Computed values

When trigonal ScYO<sub>2</sub>S (P3m1, No. 156) (temperature: 300, grain: 20) is calculated with Boltzmann equation in PET-MAD, on a structure that the potential relaxed and DFT didn't, the directionally averaged lattice contribution to the thermal conductivity at 300 K (MLFF + BTE) is 8.84 W/(m K), the lattice thermal conductivity along the most conductive direction at 300 K from the Boltzmann transport equation with a machine-learned potential is 9.87 W/(m K), the lowest principal lattice thermal conductivity (LTC) at 300 K from a phonon BTE calculation with a machine learning potential (MLP) is 6.79 W/(m K), the κ<sub>L</sub> anisotropy (max/min) at 300 K from the phonon BTE with an ML potential is 1.45, the Tr(κ<sub>L</sub>)/3 of the isotope-pure crystal at 300 K from the phonon Boltzmann equation with an ML interatomic potential is 8.88 W/(m K) and the mean relative phonon linewidth at 300 K (BTE, machine-learning potential) is 1.88 %.
We ran hybrid DFT (HSE06) on rhombohedral Cu<sub>6</sub>Th<sub>3</sub>Ba<sub>3</sub>Sb<sub>8</sub> (R3, No. 146) and found that its calculated band gap E<sub>g</sub> is 0.7 eV.
When cubic Hf<sub>3</sub>S<sub>4</sub> (Pm-3m, No. 221) is calculated with DFT (r2SCAN), the formation enthalpy is -1.6 eV atom⁻¹.
When the (111) cubic AlInLi<sub>2</sub> surface (F-43m, No. 216) is calculated with DFT (r2SCAN), the surface formation energy is 0.6 J m-2.